PbMnF₆ (space group R-3)
functional: HSE
magnetic moment per atom: 0.00 μ_B/atom

Cr₂PN₃ (space group Cmc2₁)
functional: r²SCAN
magnetic moment per atom: 0.00 μ_B/atom